Simulation summary

HISS gives a Si dangling bond (backed by two O and one Si) with added Cl near the interface of SiO2 on Si(001) (model 2) (0.9 Å into the a-SiO₂ from interface 1) (remark: one site in one model; the defect moves or rebonds away from this site; the site was built around H, so may be tight; a lower structure may be missing; not checked against measurements) a binding energy Eb with respect to a free Cl atom (EF at the Si VBM, Eb > 0 if bound) of 2.37 eV, a binding energy referenced to a single Cl atom in vacuum (Fermi level midway between the Si VBM and CBM, positive for exothermic binding) of 3.07 eV and an Eb vs. free Cl atom (EF = EC of Si, positive if bound) of 3.78 eV.
HISS predicts that a V_O–Cl pair near the SiO₂/GaN heterointerface on the polar faces (SiO₂/GaN interface #1 (Ga-polar, (0001)), 0.7 Å on the amorphous SiO₂ side) (remark: one site in one model; includes a wider rearrangement of the stack; not checked against measurements) has an energy required to remove the Cl atom to a free neutral atom at fixed defect charge -1 of 3.93 eV and a chlorine binding energy referenced to the isolated atom in the n-type limit (Fermi energy at the CBM of GaN, positive if favorable) of 3.93 eV.
HISS gives a regular Si-Si bond with added Cl near the interface of SiO2 on Si0.75Ge0.25(001) strained to Si (1.6 Å into the Si0.75Ge0.25 from interface 1) (remark: one site in one model; the passivant doesn't stay bonded at the defect; the defect moves or rebonds away from this site; its depth differs with its charge; not checked against measurements) an energy required to remove the Cl atom to a free neutral atom at fixed defect charge +1 of 2.74 eV, an energy required to remove the Cl atom to a free neutral atom at fixed defect charge 0 of 1.55 eV, an energy gain upon attaching an isolated chlorine atom with the electron chemical potential at the VBM of Si₀.₇₅Ge₀.₂₅ of 1.72 eV and an energy cost of removing the bound Cl as a free atom with EF at mid-gap of Si₀.₇₅Ge₀.₂₅ of 1.55 eV.